[SevenNet-l3i5 (machine-learned potential)] Hg2Mg2S3Se in P3m1: B_0 = 48 GPa
[DFT (PBE)] Ti2CuAl in Cmmm, no. 65, +3.6% uniaxial deformation along [100], cell otherwise fixed: mean density of states in a window of roughly ±0.2 eV centred on E_F = 1.133 states/eV per atom, ⟨v_F⟩ = 2.753 10⁵ m/s, energy difference ΔE with respect to the unstrained lattice = 9.508 meV per atom, longitudinal stress in uniaxial tension (+) or compression (−) = 5.207 GPa
[r2SCAN meta-GGA] stannite copper cadmium germanium selenide in I-42m, no. 121, -3.6% (001) biaxial strain: energy difference ΔE with respect to the unstrained lattice = 14.75 meV per atom, direction-averaged in-plane stress σ_ip (positive for tension) = -2.847 GPa
[PET-OMat-S (machine-learned potential)] K2LiBiCl6 in P4/mmm, no. 123 (remark: without LO-TO splitting): highest Γ-point phonon frequency = 245 cm⁻¹